Simulation summary

| crystal | symmetry | theory | G_VRH [GPa] | Young's modulus E in the Hill approximation [GPa] | c11 [GPa] | c12 [GPa] | c13 [GPa] | c33 [GPa] |
|---|---|---|---|---|---|---|---|---|
| rhombohedral InAlO3 (indium aluminum oxide) | R3c, #161 | SevenNet-0 (machine-learned potential) | 81.34 | 208.9 | 325.4 | 140.4 | 86.78 | 218.6 |
| HfSiZr2O8 | I-42m | MACE-MPA-0 (machine-learned potential) | 30.04 | 86.11 | 335.7 | 212.4 | 132.9 | 318.3 |